Compound  Space group  Case  Method  Result
orthorhombic La3NbO7  Cmcm  -1.2% equibiaxial strain in (001)  r2SCAN  energy difference ΔE with respect to the unstrained lattice 3.790 meV/atom; mean in-plane stress σ_∥ (positive = tensile) -3.208 GPa
HfW3Se8  P1  -  GFN1-xTB (tight binding)  electronic DOS in a window of about ±0.4 eV centered on the Fermi energy 0.412 states/eV per atom; isotropic shear modulus μ (Hill approximation) 24.00 GPa; Hill Young's modulus E_H 60.48 GPa; Hill-averaged Poisson ratio 0.260; polycrystalline longitudinal elastic wave velocity v_l 2.822 km s⁻¹; polycrystalline shear wave velocity 1.607 km s⁻¹